First-principles data

With r2SCAN, we obtain for a Ga atom (bonded to 4 O at 1.82 to 1.94 Å) in amorphous InGaZnO_x (In/Ga/Zn molar ratio 2/3/1) (quenched structure 6, no defects) (remark: such values missed their lab check; a learned potential made the glass) a quadrupole coupling C_Q of ⁷¹Ga of 21.2 MHz and a field-gradient asymmetry η of 0.45.
With HSE06 (relaxed in HSE06), we obtain for O_i in amorphous InGaZnO4 (site where it relaxes to a peroxide ion in the 0 charge state, with one O coordinated to Ga at 1.95 and 2.16 Å and the other to Zn at 1.99 Å and Ga at 2.03 Å) (remark: a learned potential made the glass; not checked against measurements, and a related check on crystals missed; the RPA puts such levels lower in energy; one site in one model; includes a lasting rearrangement of the glass) a transition level below conduction band (0/-2) of 0.64 eV.
Calculations on Au_4/(2×1)-O/W(110) (θ_O = 0.5 ML, O at 3-fold hollow sites) (best structure from the search, no reaction with the substrate) with RPBE (remark: the same calculation in r2SCAN+rVV10 missed its lab check; a larger cell may hold a lower, longer shape; a cluster changed between flat and heaped in this method; the flat form isn't level) yield a binding energy per atom against isolated adatoms (positive if bound) of 0.01 eV, an energy to detach one atom as an isolated adatom of -0.16 eV, an energy per atom relative to the bulk metal of 0.07 eV, a binding energy per atom against free atoms (positive if bound) of 2.38 eV and an energy to split into adsorbed clusters of 2 and 2 atoms of -0.07 eV.
Calculations on adsorbed NbI5 on the Si-terminated (10-12) surface of NbSi2 at a preadsorbed Si coverage of 13.7 atoms nm⁻² (slab cell with a surface area of 1.53 nm²) with r²SCAN+rVV10//rev-vdW-DF2 (remark: the same calculation in rev-vdW-DF2 missed its lab check on clean surfaces; the surface itself rearranges; an adsorbed state may be short-lived; it may split as it lands; the layer has a lower arrangement that the search missed) yield a change in adsorption energy from the clean surface (positive if weaker) of 0.59 eV.
Calculations on Mg segregated to the Rh(111)/Ru(0001) coherent interface (1 solute per 0.75 nm², 1:1 surface unit cell match, twist angle 0°, Ru strain -0.6% and -0.6%) with RPBE (remark: the same calculation in r2SCAN missed its lab check; an idealized interface, with no sites tried inside the Ru; the conductor would break within itself first) yield a Rice-Wang change in the work of separation per solute atom (negative if embrittling) (solute on the Rh fracture surface) of -0.54 eV.
Calculations on interstitial H in amorphous In-Zn-O with an In/Zn atomic ratio of 5/1 (174-atom model no. 3) with HSE06 (relaxed in HSE06) + transition-state theory with r²SCAN prefactors (remark: a learned potential made the glass; the activation energy is too high, to judge by measurements; corrected for the glass's own relaxation) yield a log10 of the defect's diffusivity in cm²/s (charge +1, at 100 °C) of -15.5, a log10 of the defect's diffusivity in cm²/s (charge +1, at 200 °C) of -12.6, a log10 of the defect's diffusivity in cm²/s (charge +1, at 300 °C) of -10.7 and a log10 of the defect's diffusivity in cm²/s (charge +1, at 400 °C) of -9.3.
With ωB97M-V/C-PCM//B3LYP-D4, we obtain for the aqueous cleavage of the Ga-O bond of Ga(OH)2(H2O)-OGa(OH)2(H2O) (a cluster model of Ga2O3) by H3PO4 (3 further explicit waters, etchant at 1 mol/L, a path on which the metal first binds the new group) (remark: this method missed its lab check; includes the metal's uptake of water; the metal may hold too few waters; forms with a further bridge, which can be much lower, were left out) a Gibbs energy of the reactant complex relative to the separated reactants (25 °C) of -45.5 kJ/mol, a Gibbs energy of the first transition state relative to the separated reactants (Ga-O forms, 25 °C) of -30.1 kJ/mol, a Gibbs energy of the intermediate relative to the separated reactants (with the bond whole and a new group other than water on the metal, 25 °C) of -63.2 kJ/mol, a Gibbs energy of the second transition state relative to the separated reactants (Ga-O breaks, 25 °C) of -28.0 kJ/mol and a Gibbs energy of the product complex relative to the separated reactants (25 °C) of -57.7 kJ/mol.
With r2SCAN, we obtain for InGaZnO4 (R3m) with Sr on 11.1% of the Zn sites (1.4×10²¹ cm⁻³) (crystal with Ga and Zn in separate layers, periodic array of neutral dopants, at the undoped r2SCAN lattice) (remark: not checked against measurements) a mean linear lattice strain if the cell were freed of 0.634 %, a lattice strain along c if the cell were freed of 1.154 %, a lattice strain perpendicular to c if the cell were freed of 0.374 %, a linear lattice strain per dopant density of 4.65 Å³ and a theoretical change in the band gap from the dopants' lattice strain alone of -0.086 eV.